Computed values

At the r2SCAN+rVV10 shifted to the HSE06 gap level, FrCdCmSe$_{3}$ [Cmcm] shows an index of refraction for a-polarized light (589 nm) of 2.56, a real part of the refractive index for E ∥ b at 589 nm of 2.41 and a refractive index for 589 nm light polarised parallel to the c-axis of 2.57.

At the r2SCAN shifted to the HSE06 gap level, Pb$_{8}$O$_{3}$(B$_{2}$O$_{5}$)(BO$_{3}$)$_{2}$ [Aea2] shows a threshold energy for direct absorption of 1 per micrometer of 3.90 eV, a calculated absorption onset relative to the band gap of 0.28 eV, a threshold energy for direct absorption of 10 per micrometer of 4.29 eV, a coefficient of direct absorption for 589 nm light of 0.00 per μm and an ideal PCE at 0.5 μm absorber thickness (direct transitions only) of 0.3 %.

According to DFT (r2SCAN), NbV2Sn [P4/mmm] has an average partial charge on niobium by Bader partitioning of 0.12 e, an average partial charge on vanadium by Bader partitioning of 0.44 e and an average partial charge on tin by Bader partitioning of -0.99 e.

At the DFT (r2SCAN) level, Sc$_{2}$ZrRh$_{3}$Ge$_{3}$ [Amm2] shows a 4s orbital population per Ge atom (occupied states) of 1.3, a Ge 4s-band center vs. E$_{F}$ (occupied states) of -9.47 eV, a 4p orbital population per Ge atom (occupied states) of 3.1 and a Ge 4p-band center vs. E$_{F}$ (occupied states) of -3.40 eV.

According to DFT (r2SCAN), Y$_{3}$Zn$_{9}$Sn$_{2}$ [Immm] has an electric field gradient V$_{zz}$ at Sn of 10.9 ×10²¹ V/m² and an asymmetry parameter of the electric field gradient at Sn of 0.23.

According to DFT (r2SCAN), marcasite RuP$_{2}$ has a valence-band separation E$_{v1}$ − E$_{v2}$ of 0.00 eV.

According to r2SCAN+U+rVV10 shifted to the HSE06 gap, C2H9CoNO7P2 [P-1] has a refractive index n (λ → ∞) of 1.64, an electronic contribution to the dielectric constant of 2.69, a refractive index at a wavelength of 589 nm of 1.65, a long-wavelength birefringence of 0.030, a double refraction for 589 nm light of 0.031 and an Abbe's number of 66.

According to r2SCAN+rVV10 shifted to the HSE06 gap, RbP15 [P-1] has a n (λ = 589 nm, E at 48° to a) of 2.83, a n at 589 nm along the indicatrix axis 34° from the crystallographic c axis of 3.01 and a refractive index n at 45° from [010] (λ = 589 nm) of 3.44.